First-principles data

We ran GGA-PBEsol on Ge at the Σ17 (530)[001] symmetrical tilt grain boundary in body-centred cubic Mo (1 solute atom per 0.87 nm²) (remark: only its sign in r2SCAN was checked against measurements) and found that its Rice-Wang change in work of separation per solute atom, solute at its most stable site on either fracture surface (negative if embrittling) is -1.65 eV. When fcc Cu Σ3(112)[1-10] symmetrical tilt grain boundary with Mg solute (1 solute atom per 0.63 nm²) is calculated with GGA-PBEsol (remark: only its sign in r2SCAN was checked against measurements), the Rice-Wang strengthening energy per solute atom (positive = strengthening, negative = embrittling), solute left at its as-cleaved site is -0.12 eV.